Calculated properties

We ran rev-vdW-DF2//r²SCAN+rVV10 on the reaction C6H6N* + H* → aniline at a full inhibitor layer of aniline (bound by aniline + NH2* → C6H6N* + NH3; 3.8 per nm²) on aminated monoclinic HfO₂(001) surface with 3.8 NH₂ and 3.8 OH groups per nm² (all in bridging sites) (slab cell with a surface area of 1.06 nm²) (remark: r2SCAN+rVV10 missed its lab check on layers' densities and losses; the slab has a lower form) and found that its activation barrier is 0.77 eV, its E_rxn, adsorbed final state is -0.06 eV, its energy change of reaction, with the gaseous product released from the surface is 1.43 eV and its byproduct desorption energy, E_des is 1.48 eV. We ran RPBE//r²SCAN+rVV10 on the reaction O-H* + MoO2(acac)2 → O-MoO2(acac)* + Hacac (MoO2(acac)2 = bis(acetylacetonato)dioxomolybdenum) on O-terminated TiN(111) with 1 ML O on the sites of the next N layer and H on 1/3 of the O atoms (slab cell with a surface area of 1.62 nm²) (remark: r2SCAN+rVV10 missed its lab check on barriers; a structure isn't fully relaxed; includes a rearrangement of the surface; other bonds change too; the path was followed in a higher electronic state) and found that its ETS − EIS, with the adsorbed state as initial state (IS) is 1.88 eV. When the reaction Mo(CO)3(cht·H)* + H2 → MoH(CO)3* + cht·H2 on methylated amorphous SiO2 (a model of SiOCH), with 2.8 Si-CH3 and 1.4 OH per nm², carrying the product of O-H* + Mo(cht)(CO)3 → O-Mo(CO)3(cht·H)* (slab cell with a surface area of 1.45 nm²) is calculated with ωB97M-V//r²SCAN+rVV10 (remark: not checked against measurements; a higher saddle may lie on the way; one patch of a glass that a learned potential made; the precursor's own reaction is doubtful; the slab may have a lower form), the ETS − EIS, with the adsorbed state as initial state (IS) is 1.21 eV and the ETS − E(separated reactants) is 1.12 eV. When the reaction Mo(NtBu)2(NMe2)* + H2 → MoH(NtBu)2* + HNMe2 on β-Si3N4(0001) with 6.0 OH and 6.0 NH per nm², carrying the product of O-H* + Mo(NtBu)2(NMe2)2 → O-Mo(NtBu)2(NMe2)* + HNMe2 (slab cell with a surface area of 1.50 nm²) is calculated with ωB97M-V//r²SCAN+rVV10 (remark: not checked against measurements; the adsorbed and transition states count from slightly different forms of the surface; the precursor's own reaction is doubtful; the reference surface relaxed to a lower form; the slab has a lower form), the ETS − EIS, with the adsorbed state as initial state (IS) is 1.57 eV.